When acetone adsorbed on α-cristobalite SiO2(101) with 2.4 OSiMe3 and 2.4 OH per nm² (coverage 0.61 per nm², intact) is calculated with HSE06-D3//r2SCAN+rVV10 (remark: not checked against measurements; distant slab atoms move, so it may depend on the cell's size; one of several forms of this termination; at best metastable, as a reacted form is lower in r2SCAN+rVV10), the Ead (negative values indicate attraction to the surface) is -0.62 eV.